crystal & symmetry & functional & avg. Bader charge (Ca) [e] & avg. Bader charge (Au) [e] & avg. Bader charge (F) [e] \\
\hline
tetragonal CaAu$_2$F$_8$ (calcium gold fluoride) & I422 & r2SCAN & 1.73 & 1.57 & -0.61 \\